Computed values

HfZr2Se3Te2S in Cm by OFR2 => calculated E_gap 0.00 eV